DFT results

Q: What does r2SCAN on HSE06 geometries give for Hf replacing Al (Hf<sub>Al</sub>) in 2H-AlN (charge -1, spin 1, about Cs symmetry, nucleus: Al with 4 N at 1.87 to 1.91 Å, 5.35 Å from the atom with the most spin, mean of 2 alike) (remark: the ground state is unsure; the isotropic part lacks core polarization)?
A: The isotropic hyperfine parameter a for ²⁷Al is 12.4 MHz and the axial part b of the aluminum-27 hyperfine interaction (A∥ = A<sub>iso</sub> + 2b) is 0.59 MHz.

Q: What does PBEsol on HSE06 geometries give for the La–La complex (La<sub>Al</sub>–La<sub>Al</sub>) in corundum (Al<sub>2</sub>O<sub>3</sub>) (charge +1, spin 1/2, about C1 symmetry, nucleus: Al with 6 O at 1.81 to 1.97 Å, 1.97 Å from the atom with the most spin) (remark: the isotropic part lacks core polarization)?
A: The isotropic hyperfine parameter a for ²⁷Al is -5.82 MHz and the axial part b of the aluminum-27 hyperfine interaction (A∥ = A<sub>iso</sub> + 2b) is 1.67 MHz.